Simulation summary

monoclinic NiPdSi2(001) surface (No. 11), no spin by r2SCAN -> work function 4.6 eV
C16 Zr2Ni (I4/mcm), (100) surface, no spin by r2SCAN -> work function 3.7 eV
CuCrO4 (Cmcm), (111) surface by PBEsol -> work function 6.9 eV
monoclinic ordered Hf0.5Ti2.5C2(110) surface (No. 12) by PBEsol -> work function 3.6 eV
monoclinic Tb4Co2C3(10-2) surface (No. 10) by r2SCAN -> work function 3.8 eV
tetragonal BaGaBi2(112) surface (No. 139) by r2SCAN+rVV10 -> work function 3.3 eV
orthorhombic CaFe2SiC(001) surface (No. 63) by r2SCAN -> work function 3.2 eV
monoclinic ordered Ta2.5Nb2.5Mo(31-3) surface (No. 12) by r2SCAN -> work function 4.6 eV
trigonal V2Ru3Be(01-12) surface (No. 164) by r2SCAN -> work function 3.9 eV
TbZn2Ga2 (I4/mmm), (112) surface by r2SCAN -> work function 4.3 eV
tetragonal Au2TlBi2(102) surface (No. 129) by r2SCAN+rVV10 -> work function 4.3 eV
tetragonal ZrNb2Al4(001) surface (No. 139) by r2SCAN -> work function 3.5 eV